formula & symmetry & case & functional & result \\
\hline
MoZr2C3 (molybdenum zirconium carbide) & P3m1, No. 156 & - & OFR2 & formation energy -0.14 eV/atom \\
B2PSb & R3m & +1.5% biaxial strain in the (0001) plane & HSE06 & computed band gap 1.08 eV \\